DFT results

r2SCAN meta-GGA predicts that CaCuIn4 (Cmcm, No. 63) has a unscreened plasma energy of free electrons of 5.09 eV, a least unscreened plasma energy over polarisations of 4.72 eV, a lowest plasmon of 11.50 eV, a plasmonic quality −ε1/ε2 at 633 nm of 0.77, a sunlight absorbed by an opaque piece of 26 % and a daylight through a 10 nm film of 17 %. r2SCAN meta-GGA gives Li2Sr3 (P42/mnm) a unscreened plasma energy of free electrons of 2.46 eV, a lowest plasmon of 5.16 eV, a plasmonic quality −ε1/ε2 at 633 nm of 3.2, a sunlight absorbed by an opaque piece of 19 %, a daylight through a 10 nm film of 71 % and a width of hyperbolic range of 0.00 eV. r2SCAN+rVV10 predicts that Y5SnTe4 (I4/m, No. 87) has a unscreened plasma energy of free electrons of 4.34 eV, a least unscreened plasma energy over polarisations of 4.16 eV, a lowest plasmon of 15.65 eV, a sunlight absorbed by an opaque piece of 56 %, a daylight through a 10 nm film of 46 % and a width of hyperbolic range of 0.00 eV. r2SCAN meta-GGA gives Y2Au3GaAl4 (P-4m2, No. 115) a unscreened plasma energy of free electrons of 5.19 eV, a least unscreened plasma energy over polarisations of 4.01 eV, a lowest plasmon of 14.20 eV, a plasmonic quality −ε1/ε2 at 633 nm of 0.05, a sunlight absorbed by an opaque piece of 40 % and a daylight through a 10 nm film of 27 %.